Relaxed structures from a DFT study of Sc on Ti's site at the top of the slip by 1/3[-12-10] on (10-10) in Ti (P63/mmc)

They can include metastable forms and reference structures, such as a clean host or a free molecule. Learned potentials proposed many of the starting structures, and made any amorphous part.

A guest at one site (ScTi143, net moment 0.4 μB), relaxed in r2SCAN with the slip held:
144
Lattice="5.8718 -9.2776 0 5.8718 9.2776 0 0.4404 0 23.0666" pbc="T T T"
Ti 5.871 -5.799 0.773
Ti 2.937 -1.16 0.775
Ti 5.87 -1.161 0.771
Ti 8.808 -1.159 0.77
Ti 2.937 3.48 0.775
Ti 5.87 3.481 0.771
Ti 8.808 3.478 0.77
Ti 5.871 8.118 0.773
Ti 4.404 -3.478 1.639
Ti 7.34 -3.485 1.634
Ti 1.47 1.16 1.635
Ti 4.403 1.16 1.64
Ti 7.336 1.16 1.63
Ti 10.278 1.16 1.636
Ti 4.404 5.797 1.639
Ti 7.34 5.804 1.634
Ti 4.403 -5.794 3.313
Ti 7.338 -5.806 3.311
Ti 1.466 -1.152 3.311
Ti 4.407 -1.157 3.317
Ti 7.34 -1.167 3.297
Ti 10.275 -1.164 3.313
Ti 4.407 3.476 3.317
Ti 7.34 3.487 3.297
Ti 5.866 -8.118 4.196
Ti 2.93 -3.461 4.195
Ti 5.878 -3.485 4.195
Ti 8.802 -3.498 4.195
Ti 2.935 1.16 4.207
Ti 5.887 1.16 4.195
Ti 8.798 1.16 4.171
Ti 5.878 5.804 4.195
Ti 5.882 -5.8 5.844
Ti 5.876 -1.17 5.825
Ti 8.802 -1.165 5.8
Ti 5.876 3.49 5.825
Ti 8.802 3.484 5.8
Ti 5.882 8.119 5.844
Ti 2.928 -1.153 5.872
Ti 2.928 3.472 5.872
Ti 4.397 -3.489 6.737
Ti 4.435 1.16 6.733
Ti 10.24 1.16 6.72
Ti 4.397 5.809 6.737
Ti 7.35 -3.479 6.778
Ti 1.453 1.16 6.76
Ti 7.353 1.16 6.767
Ti 7.35 5.798 6.778
Ti 4.362 -5.789 8.286
Ti 4.453 -1.189 8.288
Ti 7.372 -1.164 8.342
Ti 10.234 -1.169 8.286
Ti 4.453 3.508 8.288
Ti 7.372 3.484 8.342
Ti 7.301 -5.772 8.384
Ti 1.429 -1.186 8.384
Ti 5.761 -8.118 9.265
Ti 5.851 -3.48 9.335
Ti 5.851 5.8 9.335
Ti 8.826 -3.537 9.438
Ti 2.954 -3.422 9.438
Ti 5.944 1.16 9.368
Ti 8.82 1.16 9.422
Sc 2.967 1.16 9.458
Ti 4.833 -5.811 10.936
Ti 10.704 -1.147 10.936
Ti 4.831 -1.191 10.967
Ti 7.778 -1.156 11.03
Ti 4.831 3.51 10.967
Ti 7.778 3.476 11.03
Ti 7.808 -5.728 11.139
Ti 1.936 -1.231 11.139
Ti 6.318 -8.118 11.979
Ti 6.299 -3.479 12.03
Ti 6.299 5.799 12.03
Ti 3.4 -3.501 12.093
Ti 9.272 -3.457 12.093
Ti 6.28 1.16 12.053
Ti 9.245 1.16 12.075
Ti 3.385 1.16 12.183
Ti 6.291 -5.81 13.614
Ti 6.305 -1.166 13.617
Ti 9.25 -1.159 13.633
Ti 6.305 3.485 13.617
Ti 9.25 3.478 13.633
Ti 6.291 8.13 13.614
Ti 3.403 -1.165 13.659
Ti 3.403 3.484 13.659
Ti 7.775 -3.494 14.541
Ti 7.775 1.16 14.545
Ti 10.71 1.16 14.544
Ti 7.775 5.813 14.541
Ti 4.852 -3.484 14.57
Ti 1.911 1.16 14.556
Ti 4.848 1.16 14.59
Ti 4.852 5.803 14.57
Ti 4.847 -5.805 16.195
Ti 7.776 -5.797 16.194
Ti 1.904 -1.161 16.194
Ti 4.851 -1.163 16.209
Ti 7.775 -1.162 16.181
Ti 10.719 -1.153 16.195
Ti 4.851 3.483 16.209
Ti 7.775 3.481 16.181
Ti 6.313 -8.118 17.079
Ti 3.375 -3.481 17.073
Ti 6.315 -3.481 17.085
Ti 9.246 -3.478 17.073
Ti 3.372 1.16 17.084
Ti 6.318 1.16 17.092
Ti 9.244 1.16 17.075
Ti 6.315 5.8 17.085
Ti 9.245 -1.16 18.749
Ti 9.245 3.48 18.749
Ti 6.312 -5.801 18.754
Ti 3.375 -1.161 18.755
Ti 6.317 -1.162 18.756
Ti 3.375 3.48 18.755
Ti 6.317 3.481 18.756
Ti 6.312 8.121 18.754
Ti 4.844 -3.479 19.616
Ti 7.78 -3.482 19.619
Ti 1.908 1.16 19.622
Ti 4.845 1.16 19.618
Ti 7.782 1.16 19.621
Ti 10.714 1.16 19.614
Ti 4.844 5.798 19.616
Ti 7.78 5.801 19.619
Ti 4.844 -5.799 21.297
Ti 7.78 -5.799 21.303
Ti 1.908 -1.16 21.303
Ti 4.844 -1.16 21.299
Ti 7.781 -1.161 21.3
Ti 10.716 -1.159 21.297
Ti 4.844 3.48 21.299
Ti 7.781 3.48 21.3
Ti 6.311 -8.118 22.156
Ti 3.377 -3.478 22.157
Ti 6.311 -3.48 22.156
Ti 9.249 -3.481 22.157
Ti 3.377 1.16 22.159
Ti 6.311 1.16 22.157
Ti 9.249 1.16 22.156
Ti 6.311 5.799 22.156

A guest at one site (ScTi143, net moment 0.1 μB), relaxed in r2SCAN with the slip held:
144
Lattice="5.8718 -9.2776 0 5.8718 9.2776 0 0.4404 0 23.0666" pbc="T T T"
Ti 5.87 -5.799 0.768
Ti 2.936 -1.16 0.771
Ti 5.871 -1.162 0.768
Ti 8.808 -1.16 0.771
Ti 2.938 3.479 0.773
Ti 5.871 3.479 0.763
Ti 8.808 3.479 0.769
Ti 5.871 8.12 0.768
Ti 4.405 -3.479 1.635
Ti 7.339 -3.482 1.631
Ti 1.468 1.163 1.631
Ti 4.406 1.159 1.637
Ti 7.336 1.157 1.634
Ti 10.277 1.16 1.635
Ti 4.406 5.799 1.637
Ti 7.336 5.802 1.634
Ti 4.402 -5.799 3.309
Ti 7.336 -5.799 3.31
Ti 1.466 -1.15 3.304
Ti 4.407 -1.16 3.312
Ti 7.338 -1.169 3.304
Ti 10.278 -1.16 3.312
Ti 4.412 3.479 3.308
Ti 7.335 3.479 3.293
Ti 5.868 -8.118 4.199
Ti 2.924 -3.476 4.181
Ti 5.868 -3.479 4.199
Ti 8.813 -3.482 4.191
Ti 2.941 1.163 4.191
Ti 5.882 1.155 4.202
Ti 8.796 1.157 4.181
Ti 5.882 5.803 4.202
Ti 5.86 -5.799 5.841
Ti 2.933 -1.166 5.819
Ti 5.876 -1.16 5.844
Ti 8.804 -1.153 5.819
Ti 2.949 3.479 5.83
Ti 5.881 3.479 5.829
Ti 8.795 3.479 5.806
Ti 5.876 8.118 5.844
Ti 4.392 -3.48 6.736
Ti 7.359 -3.465 6.734
Ti 1.487 1.145 6.734
Ti 10.264 1.161 6.736
Ti 4.388 1.157 6.755
Ti 7.348 1.152 6.795
Ti 4.388 5.802 6.755
Ti 7.348 5.806 6.795
Ti 4.316 -5.799 8.291
Ti 10.261 -1.171 8.295
Ti 4.39 -1.148 8.295
Ti 4.472 3.479 8.296
Ti 7.357 3.479 8.347
Ti 7.355 -1.2 8.376
Ti 1.484 -1.12 8.376
Sc 7.339 -5.799 8.473
Ti 5.773 -8.176 9.305
Ti 5.773 -3.421 9.305
Ti 5.878 1.138 9.348
Ti 5.878 5.821 9.348
Ti 2.941 -3.446 9.424
Ti 8.812 1.127 9.424
Ti 8.896 -3.439 9.5
Ti 3.025 1.119 9.5
Ti 4.838 -5.799 10.945
Ti 4.8 3.479 10.947
Ti 4.818 -1.17 10.954
Ti 10.69 -1.149 10.954
Ti 7.764 3.479 11.031
Ti 1.931 -1.161 11.085
Ti 7.803 -1.159 11.085
Ti 7.852 -5.799 11.235
Ti 6.311 -8.116 11.98
Ti 6.311 -3.481 11.98
Ti 6.288 1.155 12.039
Ti 6.288 5.803 12.039
Ti 3.374 -3.482 12.074
Ti 9.276 -3.469 12.13
Ti 3.404 1.149 12.13
Ti 9.246 1.163 12.074
Ti 6.29 -5.799 13.621
Ti 6.298 -1.173 13.613
Ti 6.299 3.479 13.608
Ti 9.245 3.479 13.627
Ti 6.298 8.131 13.613
Ti 3.387 -1.167 13.657
Ti 9.259 -1.153 13.657
Ti 3.422 3.479 13.689
Ti 4.845 -3.484 14.543
Ti 7.773 -3.49 14.536
Ti 1.901 1.17 14.536
Ti 7.772 1.154 14.542
Ti 10.717 1.164 14.543
Ti 7.772 5.805 14.542
Ti 4.858 1.149 14.582
Ti 4.858 5.81 14.582
Ti 4.842 -5.799 16.191
Ti 7.775 -5.799 16.198
Ti 1.901 -1.156 16.184
Ti 4.85 -1.17 16.204
Ti 7.773 -1.164 16.184
Ti 10.722 -1.15 16.204
Ti 4.861 3.479 16.213
Ti 7.773 3.479 16.179
Ti 6.313 -8.114 17.075
Ti 3.372 -3.479 17.068
Ti 6.313 -3.483 17.075
Ti 9.246 -3.479 17.07
Ti 3.374 1.16 17.07
Ti 6.318 1.156 17.09
Ti 9.243 1.159 17.068
Ti 6.318 5.802 17.09
Ti 3.373 -1.16 18.748
Ti 9.245 -1.159 18.748
Ti 9.245 3.479 18.744
Ti 6.309 -5.799 18.753
Ti 6.315 -1.165 18.754
Ti 3.377 3.479 18.752
Ti 6.319 3.479 18.756
Ti 6.315 8.123 18.754
Ti 4.842 -3.479 19.611
Ti 7.781 -3.482 19.614
Ti 1.909 1.163 19.614
Ti 4.844 1.159 19.613
Ti 7.782 1.157 19.618
Ti 10.714 1.159 19.611
Ti 4.844 5.799 19.613
Ti 7.782 5.801 19.618
Ti 4.842 -5.799 21.294
Ti 7.78 -5.799 21.3
Ti 1.91 -1.157 21.298
Ti 4.843 -1.161 21.296
Ti 7.781 -1.163 21.298
Ti 10.715 -1.159 21.296
Ti 4.844 3.479 21.295
Ti 7.783 3.479 21.297
Ti 6.31 -8.117 22.151
Ti 3.376 -3.478 22.155
Ti 6.31 -3.48 22.151
Ti 9.25 -3.48 22.156
Ti 3.378 1.161 22.156
Ti 6.312 1.158 22.152
Ti 9.248 1.159 22.155
Ti 6.312 5.8 22.152

A guest at one site (ScTi143), relaxed in r2SCAN with the slip held:
144
Lattice="5.8718 -9.2776 0 5.8718 9.2776 0 0.4404 0 23.0666" pbc="T T T"
Ti 5.869 -5.802 0.768
Ti 2.938 -1.156 0.772
Ti 5.875 -1.165 0.764
Ti 8.805 -1.165 0.767
Ti 2.938 3.475 0.772
Ti 5.875 3.485 0.764
Ti 8.805 3.484 0.767
Ti 5.869 8.122 0.768
Ti 4.405 -3.479 1.633
Ti 7.338 -3.488 1.637
Ti 1.467 1.16 1.634
Ti 4.419 1.16 1.63
Ti 7.337 1.16 1.626
Ti 10.265 1.16 1.63
Ti 4.405 5.799 1.633
Ti 7.338 5.808 1.637
Ti 4.408 -5.794 3.304
Ti 7.337 -5.795 3.327
Ti 1.465 -1.163 3.327
Ti 4.405 -1.164 3.304
Ti 7.338 -1.159 3.292
Ti 10.28 -1.165 3.304
Ti 4.405 3.483 3.304
Ti 7.338 3.478 3.292
Ti 5.854 -8.118 4.169
Ti 2.933 -3.488 4.19
Ti 5.874 -3.469 4.202
Ti 8.804 -3.47 4.19
Ti 2.954 1.16 4.158
Ti 5.881 1.16 4.204
Ti 8.8 1.16 4.188
Ti 5.874 5.789 4.202
Ti 5.828 -5.777 5.822
Ti 2.98 -1.183 5.808
Ti 5.892 -1.173 5.849
Ti 8.787 -1.168 5.83
Ti 2.98 3.502 5.808
Ti 5.892 3.492 5.849
Ti 8.787 3.488 5.83
Ti 5.828 8.097 5.822
Ti 4.442 1.16 6.744
Ti 10.223 1.16 6.742
Ti 4.39 -3.48 6.763
Ti 7.35 -3.518 6.784
Sc 1.483 1.16 6.799
Ti 7.347 1.16 6.778
Ti 4.39 5.799 6.763
Ti 7.35 5.838 6.784
Ti 4.4 -5.799 8.304
Ti 4.388 -1.154 8.301
Ti 10.272 -1.159 8.304
Ti 4.388 3.473 8.301
Ti 7.345 -5.758 8.448
Ti 1.473 -1.2 8.448
Ti 7.354 -1.165 8.357
Ti 7.354 3.485 8.357
Ti 5.848 -3.464 9.334
Ti 5.848 5.783 9.334
Ti 5.803 -8.118 9.366
Ti 5.873 1.16 9.354
Ti 8.816 1.16 9.43
Ti 2.957 -3.479 9.454
Ti 8.829 -3.479 9.454
Ti 3 1.16 9.505
Ti 4.826 -5.801 10.959
Ti 4.821 -1.166 10.955
Ti 10.698 -1.157 10.959
Ti 4.821 3.485 10.955
Ti 7.814 -5.798 11.101
Ti 1.942 -1.16 11.101
Ti 7.788 -1.161 11.052
Ti 7.788 3.481 11.052
Ti 6.305 -8.118 12.022
Ti 6.305 -3.484 12.017
Ti 6.291 1.16 12.032
Ti 6.305 5.803 12.017
Ti 3.39 -3.487 12.097
Ti 9.262 -3.471 12.097
Ti 3.392 1.16 12.117
Ti 9.249 1.16 12.077
Ti 6.299 -5.799 13.617
Ti 6.301 -1.164 13.608
Ti 9.256 -1.156 13.64
Ti 6.301 3.483 13.608
Ti 9.256 3.475 13.64
Ti 6.299 8.118 13.617
Ti 3.393 -1.164 13.654
Ti 3.393 3.484 13.654
Ti 7.777 -3.481 14.543
Ti 1.902 1.16 14.544
Ti 7.773 1.16 14.542
Ti 7.777 5.8 14.543
Ti 4.85 -3.481 14.56
Ti 4.851 1.16 14.569
Ti 10.719 1.16 14.554
Ti 4.85 5.801 14.56
Ti 4.847 -5.8 16.196
Ti 7.776 -5.799 16.188
Ti 1.904 -1.159 16.188
Ti 4.852 -1.162 16.2
Ti 7.775 -1.16 16.183
Ti 10.719 -1.158 16.196
Ti 4.852 3.481 16.2
Ti 7.775 3.48 16.183
Ti 6.313 -8.118 17.079
Ti 3.374 -3.479 17.07
Ti 6.315 -3.481 17.08
Ti 9.246 -3.48 17.07
Ti 3.374 1.16 17.071
Ti 6.316 1.16 17.084
Ti 9.245 1.16 17.068
Ti 6.315 5.801 17.08
Ti 3.375 -1.16 18.748
Ti 9.246 -1.16 18.745
Ti 3.375 3.479 18.748
Ti 9.246 3.479 18.745
Ti 6.313 -5.8 18.752
Ti 6.315 -1.161 18.751
Ti 6.315 3.481 18.751
Ti 6.313 8.119 18.752
Ti 4.843 -3.48 19.612
Ti 7.781 -3.481 19.615
Ti 1.909 1.16 19.614
Ti 4.845 1.16 19.612
Ti 7.781 1.16 19.614
Ti 10.714 1.16 19.611
Ti 4.843 5.799 19.612
Ti 7.781 5.801 19.615
Ti 4.843 -5.798 21.295
Ti 7.781 -5.799 21.298
Ti 1.909 -1.159 21.298
Ti 4.844 -1.16 21.295
Ti 7.781 -1.16 21.294
Ti 10.715 -1.16 21.295
Ti 4.844 3.48 21.295
Ti 7.781 3.479 21.294
Ti 6.312 -8.118 22.15
Ti 3.376 -3.477 22.154
Ti 6.313 -3.481 22.151
Ti 9.248 -3.481 22.154
Ti 3.376 1.16 22.153
Ti 6.312 1.16 22.151
Ti 9.248 1.16 22.152
Ti 6.313 5.801 22.151

A guest at one site (ScTi143), relaxed in r2SCAN with the slip held:
144
Lattice="5.8718 -9.2776 0 5.8718 9.2776 0 0.4404 0 23.0666" pbc="T T T"
Ti 5.823 -5.799 0.781
Ti 5.872 -1.16 0.769
Ti 8.808 -1.214 0.772
Ti 2.936 -1.105 0.772
Sc 2.936 3.479 0.772
Ti 5.921 3.479 0.781
Ti 8.808 3.479 0.785
Ti 5.872 8.118 0.769
Ti 4.384 -3.466 1.636
Ti 7.359 1.147 1.636
Ti 10.256 1.146 1.636
Ti 7.359 5.811 1.636
Ti 7.285 -3.457 1.683
Ti 1.413 1.137 1.683
Ti 4.459 1.138 1.682
Ti 4.459 5.82 1.682
Ti 4.404 -5.799 3.319
Ti 1.467 -1.175 3.324
Ti 4.405 -1.175 3.324
Ti 7.339 -1.144 3.324
Ti 10.277 -1.144 3.324
Ti 7.339 3.479 3.319
Ti 7.315 -5.799 3.366
Ti 4.429 3.479 3.366
Ti 5.874 -8.124 4.225
Ti 2.936 -3.486 4.225
Ti 5.874 -3.473 4.225
Ti 8.808 -3.47 4.187
Ti 2.936 1.151 4.187
Ti 5.869 1.154 4.224
Ti 8.808 1.166 4.225
Ti 5.869 5.804 4.224
Ti 2.936 -1.152 5.846
Ti 8.808 -1.167 5.846
Ti 5.855 -5.799 5.859
Ti 5.872 -1.159 5.858
Ti 2.936 3.479 5.85
Ti 5.889 3.479 5.861
Ti 8.808 3.479 5.858
Ti 5.872 8.118 5.858
Ti 4.4 -3.473 6.784
Ti 7.339 -3.483 6.777
Ti 1.467 1.164 6.777
Ti 4.405 1.164 6.777
Ti 7.344 1.154 6.785
Ti 10.272 1.154 6.784
Ti 4.405 5.794 6.777
Ti 7.344 5.804 6.785
Ti 4.403 -5.799 8.349
Ti 7.34 -5.799 8.349
Ti 1.47 -1.157 8.349
Ti 4.402 -1.156 8.347
Ti 7.342 -1.163 8.349
Ti 10.273 -1.164 8.347
Ti 4.403 3.479 8.349
Ti 7.342 3.479 8.353
Ti 5.873 -8.119 9.383
Ti 2.938 -3.477 9.392
Ti 5.873 -3.478 9.383
Ti 8.807 -3.48 9.383
Ti 2.935 1.161 9.383
Ti 5.87 1.159 9.382
Ti 8.81 1.158 9.392
Ti 5.87 5.799 9.382
Ti 4.843 -5.799 11.008
Ti 7.779 -5.799 11.01
Ti 1.909 -1.158 11.011
Ti 4.844 -1.16 11.009
Ti 7.78 -1.161 11.011
Ti 10.716 -1.16 11.009
Ti 4.845 3.479 11.009
Ti 7.781 3.479 11.014
Ti 6.311 -8.118 12.046
Ti 6.311 -3.479 12.046
Ti 9.249 -3.479 12.046
Ti 3.377 1.16 12.046
Ti 6.313 1.159 12.045
Ti 6.313 5.799 12.045
Ti 3.376 -3.478 12.05
Ti 9.248 1.158 12.05
Ti 6.311 -5.799 13.614
Ti 3.376 -1.158 13.616
Ti 6.312 -1.16 13.615
Ti 9.248 -1.162 13.616
Ti 3.376 3.479 13.613
Ti 6.313 3.479 13.614
Ti 9.249 3.479 13.615
Ti 6.312 8.118 13.615
Ti 4.843 -3.478 14.542
Ti 7.78 -3.479 14.541
Ti 1.908 1.16 14.541
Ti 4.845 1.16 14.54
Ti 7.781 1.159 14.542
Ti 10.715 1.158 14.542
Ti 4.845 5.798 14.54
Ti 7.781 5.799 14.542
Ti 4.843 -5.799 16.176
Ti 7.78 -5.799 16.177
Ti 1.909 -1.159 16.18
Ti 4.844 -1.159 16.18
Ti 7.781 -1.161 16.18
Ti 10.716 -1.161 16.18
Ti 4.844 3.479 16.178
Ti 7.781 3.479 16.176
Ti 6.31 -8.118 17.064
Ti 3.376 -3.478 17.07
Ti 6.31 -3.479 17.064
Ti 9.248 -3.477 17.065
Ti 3.376 1.158 17.065
Ti 6.314 1.159 17.064
Ti 9.248 1.159 17.07
Ti 6.314 5.799 17.064
Ti 6.309 -5.799 18.729
Ti 3.376 -1.156 18.745
Ti 6.312 -1.16 18.735
Ti 9.248 -1.163 18.745
Ti 3.376 3.479 18.736
Ti 6.316 3.479 18.729
Ti 9.248 3.479 18.737
Ti 6.312 8.118 18.735
Ti 4.841 -3.483 19.61
Ti 7.768 -3.471 19.604
Ti 1.896 1.152 19.604
Ti 4.856 1.152 19.604
Ti 7.783 1.163 19.61
Ti 10.713 1.163 19.61
Ti 4.856 5.807 19.604
Ti 7.783 5.795 19.61
Ti 7.761 -5.799 21.249
Ti 4.864 3.479 21.249
Ti 4.839 -5.799 21.293
Ti 1.903 -1.177 21.291
Ti 4.849 -1.177 21.291
Ti 7.775 -1.143 21.291
Ti 10.721 -1.142 21.291
Ti 7.785 3.479 21.294
Ti 9.248 -3.451 22.092
Ti 3.376 1.131 22.092
Ti 6.335 -8.117 22.165
Ti 3.376 -3.478 22.175
Ti 6.335 -3.48 22.165
Ti 6.289 1.16 22.165
Ti 9.248 1.159 22.175
Ti 6.289 5.798 22.165

A guest at one site (ScTi143), relaxed in r2SCAN with the slip held:
144
Lattice="5.8718 -9.2776 0 5.8718 9.2776 0 0.4404 0 23.0666" pbc="T T T"
Ti 5.849 -5.799 0.822
Ti 2.937 -1.175 0.781
Ti 5.871 -1.145 0.781
Ti 8.809 -1.145 0.781
Ti 2.959 3.479 0.822
Ti 5.871 3.479 0.777
Ti 8.808 3.479 0.777
Ti 5.871 8.103 0.781
Ti 7.34 -3.471 1.628
Ti 1.468 1.152 1.628
Ti 4.406 -3.473 1.662
Ti 4.401 1.154 1.662
Ti 7.34 1.165 1.662
Ti 10.278 1.154 1.662
Ti 4.401 5.805 1.662
Ti 7.34 5.793 1.662
Ti 4.389 -5.799 3.332
Ti 7.34 -5.799 3.324
Ti 1.468 -1.152 3.32
Ti 4.404 -1.16 3.33
Ti 7.34 -1.168 3.32
Ti 10.276 -1.16 3.33
Ti 4.419 3.479 3.332
Ti 7.34 3.479 3.332
Ti 5.87 -8.114 4.211
Ti 2.932 -3.474 4.215
Ti 5.87 -3.483 4.211
Ti 8.81 -3.483 4.211
Ti 2.938 1.164 4.211
Ti 5.876 1.155 4.215
Ti 8.804 1.154 4.215
Ti 5.876 5.804 4.215
Ti 2.934 -1.157 5.85
Ti 8.806 -1.162 5.85
Ti 5.872 -5.799 5.851
Ti 5.873 -1.162 5.85
Ti 2.936 3.479 5.852
Ti 5.873 3.479 5.853
Ti 8.807 3.479 5.852
Ti 5.873 8.12 5.85
Ti 4.404 -3.478 6.776
Ti 7.34 -3.479 6.774
Ti 1.468 1.16 6.774
Ti 4.404 1.159 6.775
Ti 7.34 1.159 6.78
Ti 10.276 1.159 6.776
Ti 4.404 5.799 6.775
Ti 7.34 5.799 6.78
Ti 4.404 -5.799 8.344
Ti 7.34 -5.799 8.344
Ti 1.468 -1.158 8.345
Ti 4.403 -1.159 8.345
Ti 7.339 -1.161 8.345
Ti 10.275 -1.16 8.345
Ti 4.405 3.479 8.345
Ti 7.341 3.479 8.346
Ti 5.872 -8.118 9.381
Ti 2.937 -3.478 9.383
Ti 5.872 -3.479 9.381
Ti 8.807 -3.479 9.38
Ti 2.935 1.16 9.38
Ti 5.871 1.159 9.381
Ti 8.809 1.159 9.383
Ti 5.871 5.8 9.381
Ti 4.843 -5.799 11.005
Ti 7.779 -5.799 11.004
Ti 1.909 -1.157 11.006
Ti 4.845 -1.159 11.007
Ti 7.781 -1.162 11.006
Ti 10.716 -1.16 11.007
Ti 4.844 3.479 11.006
Ti 7.78 3.479 11.006
Ti 6.311 -8.118 12.043
Ti 3.375 -3.478 12.045
Ti 6.311 -3.479 12.043
Ti 9.249 -3.479 12.042
Ti 3.377 1.16 12.042
Ti 6.314 1.159 12.044
Ti 9.246 1.159 12.045
Ti 6.314 5.799 12.044
Ti 6.312 -5.799 13.61
Ti 3.376 -1.159 13.612
Ti 6.313 -1.16 13.612
Ti 9.248 -1.16 13.612
Ti 3.376 3.479 13.61
Ti 6.314 3.479 13.607
Ti 9.247 3.479 13.608
Ti 6.313 8.118 13.612
Ti 4.842 -3.479 14.537
Ti 7.78 -3.477 14.537
Ti 1.908 1.158 14.537
Ti 4.846 1.159 14.537
Ti 7.78 1.159 14.544
Ti 10.714 1.159 14.537
Ti 4.846 5.799 14.537
Ti 7.78 5.799 14.544
Ti 4.841 -5.799 16.166
Ti 7.78 -5.799 16.172
Ti 1.908 -1.157 16.183
Ti 4.844 -1.16 16.173
Ti 7.78 -1.163 16.183
Ti 10.716 -1.16 16.173
Ti 4.848 3.479 16.166
Ti 7.78 3.479 16.175
Ti 6.301 -8.126 17.061
Ti 3.374 -3.482 17.067
Ti 6.301 -3.471 17.061
Ti 9.259 -3.472 17.061
Ti 3.388 1.152 17.061
Ti 6.315 1.163 17.067
Ti 9.245 1.163 17.067
Ti 6.315 5.795 17.067
Ti 6.294 -5.799 18.697
Ti 3.381 -1.176 18.74
Ti 6.307 -1.143 18.74
Ti 9.253 -1.143 18.74
Ti 3.395 3.479 18.697
Ti 6.317 3.479 18.742
Ti 9.243 3.479 18.741
Ti 6.307 8.102 18.74
Ti 4.866 -3.48 19.621
Ti 7.78 -3.449 19.551
Ti 1.908 1.13 19.551
Ti 4.822 1.16 19.621
Ti 7.78 1.16 19.63
Ti 10.738 1.161 19.621
Ti 4.822 5.798 19.621
Ti 7.78 5.799 19.63
Ti 4.796 -5.799 21.305
Sc 7.78 -5.799 21.294
Ti 4.844 -1.16 21.292
Ti 7.78 -1.21 21.295
Ti 10.716 -1.16 21.292
Ti 1.908 -1.109 21.295
Ti 4.892 3.479 21.304
Ti 7.78 3.479 21.308
Ti 6.259 -8.14 22.197
Ti 3.358 -3.466 22.152
Ti 6.259 -3.457 22.197
Ti 9.301 -3.457 22.196
Ti 3.429 1.137 22.196
Ti 6.331 1.147 22.152
Ti 9.23 1.147 22.152
Ti 6.331 5.811 22.152
